[MACE-MPA-0 (machine-learned potential)] Ba₃Sn₂BiO₉ in P3̄m1, #164, neutral Ba vacancy (VBa) (site 2 of 2), 30-atom cell, from the pure elements: defect formation enthalpy ΔHf = 7.54 eV
[GAM] Ni₄ZnAl in C2/m, #12 (remark: doubtful: it includes the strain energy of another functional's geometry): formation energy from the elements = -0.28 eV atom⁻¹
[PBEsol] Pd₂Au₄In₃, thin film exposing the (001) face, about 8 Å thick (on the ordered crystal's own axes): unit-cell parameter a = 9.715 angstrom, lattice parameter b = 12.84 angstrom, mean nearest-neighbor separation = 2.713 angstrom, distance between the outermost atomic planes = 6.992 angstrom
[r²SCAN+D3(BJ)-ATM] InGaS₂Se in Cmc2₁, #36, 2D form, 1 layer: formation energy from the elements = -0.79 eV atom⁻¹
[PBEsol] Co₂As in P6̄2m, #189: unit-cell parameter a = 5.903 angstrom, c-axis lattice parameter = 3.472 angstrom; vs lab value: a = 6.066, c = 3.557 Å (Fe2P type)
[LDA] Li₃RhH₄ in Cmcm, #63, neutral native Li interstitial (Liᵢ), 48-atom cell, from the pure elements (remark: doubtful: it includes the strain energy of another functional's geometry): defect formation enthalpy ΔHf = -0.40 eV
[HSE06] Co₂PdNi₃ (100) surface in C2/m, #12, 8.2 Å film (remark: doubtful: it includes the strain energy of another functional's geometry): surface energy γ = 1.36 J/m²
[HSE06] Sc₄N₂Te₃ in Pnma, #62, Ca replacing Sc (CaSc) (9-fold site), 1 in 16 (remark: doubtful: it includes the strain energy of another functional's geometry): ΔE_sub = 1.87 eV